{"compound": "monoclinic HfO2", "space_group": "P21/c", "system": "interstitial O, net spin 1 μB at charge +1 and 0 μB at charge 0", "method": "DD-r2SCAN", "remark": "from an extrapolated curve; such values missed their lab check", "ΔE_rel at q = +1, initial geometry q = 0 [eV]": 1.39}